Computed values

| Compound | Symmetry | System | Method | Remark | Result | observed |
|---|---|---|---|---|---|---|
| Ca2HfO4 | No. 61 | - | G0W0 from r2SCAN (with r2SCAN's spin-orbit coupling added) | - | minimum vertical band gap from one-shot GW with spin-orbit coupling 6.98 eV; calculated direct QP gap minus fundamental QP gap (G_0W_0, SOC included) 0.08 eV | - |
| Cs16BrF15 | No. 225 | (110) surface | DFT (r2SCAN) | perhaps lowered by a distortion | surface formation energy 0.13 J/m² | - |
| Cu2Cd2In | No. 164 | (11-20) surface | DFT (r2SCAN) | - | WF 4.39 eV | - |
| Mo6Fe3NiN2 | No. 4 | - | DFT (r2SCAN) | - | maximum local magnetic moment 2.83 Bohr magnetons; spontaneous magnetization 0.62 T; absolute spin polarisation at the Fermi level 39 %; min(E_non-FM) − EFM 31 meV per magnetic atom | - |
| orthorhombic LaInO3 | No. 62 | F_i center | DFT (r2SCAN) | with the framework broken | binding energy of a single interstitial F atom 0.36 eV | - |
| Sc3TiN4 | No. 166 | - | DFT (r2SCAN) | - | formation enthalpy -2.12 eV atom⁻¹ | - |
| SnS2 | No. 227 | Cl_i center | the study of a defect (r2SCAN, against HSE06's band edges) | - | defect formation energy at mid-gap under the most favorable growth conditions 1.65 eV; formation energy of the interstitial with the Fermi level at midgap, referenced to the pure element 0.45 eV | - |
| pinchite (Hg5O4Cl2) | - | - | DFT (r2SCAN) | - | ε∞ (r2SCAN) 5.33 | - |
| Pb7ZnSn8Te16 | No. 8 | - | HSEsol | - | formation enthalpy -0.34 eV atom⁻¹ | - |
| Hf2GaGe | No. 11 | - | DFT (r2SCAN) | 69% if the elements aren't told apart | area fraction of the dominant facet family in the Wulff shape 35 % | - |
| HfCuSi2 | No. 129 | - | r2SCAN+rVV10 | - | K0 146 GPa | - |
| CrB-type VB | - | - | DFT (r2SCAN) | - | formation enthalpy -0.92 eV atom⁻¹ | formation enthalpy = -138.49 kJ/mol (298 K) |
| La3Ir2Cu | No. 62 | - | DFT (r2SCAN) | - | average volume per atom 24.6 Å³ per atom | - |
| CuGa5O8 | No. 216 | - | r2SCAN+rVV10 | - | magnetization M 0.00 μB per atom | - |
| cristobalite-type BPO4 | I-4 | - | G0W0 from r2SCAN | - | calculated Eg,dir − Eg (G0W0, no excitonic effects) 0.26 eV | - |
| β-Al2TiO5 | - | - | DFT (r2SCAN) | - | theoretical density 3.72 g/cm^3; E_compound − E_competing phases 23 meV per atom; atomization energy per atom 6.55 eV atom⁻¹ | density = 3.62 g/cm³ (orthorhombic) |
| Y2RhGa | No. 225 | - | r2SCAN+rVV10 | - | theoretical density 6.87 g/cm^3; E_compound − E_competing phases 97 meV per atom; atomization energy per atom 5.11 eV atom⁻¹; DOS at the Fermi level 0.49 per eV per atom | - |
| SrTaRh2 | P4/mmm | - | DFT (r2SCAN) | - | magnetization M 0.00 μB per atom | - |
| V5Si3 | I4/mcm | interstitial P | DFT (r2SCAN) | - | binding energy of a single interstitial P atom -1.60 eV; relaxation volume of one P interstitial 14.9 Å³; change in total magnetization of the cell upon insertion of one P atom 0.00 Bohr magnetons | - |
| Y2ZrPd3Al3 | No. 38 | (031) surface | r2SCAN+rVV10 | - | surface formation energy 1.71 J/m² | - |
| TaSbO4 | No. 2 | (001) surface | DFT (r2SCAN) | - | surface formation energy 0.65 J/m² | - |
| LaScPt | No. 129 | (103) surface | r2SCAN+rVV10 | - | surface formation energy 1.32 J/m² | - |
| Ag24RuSb7O32 | P1 | - | DFT (r2SCAN) | - | calculated bandgap 0.34 eV | - |
| KSrBiHfO6 | F-43m | - | hybrid DFT (HSE06) | - | formation enthalpy -2.25 eV atom⁻¹ | - |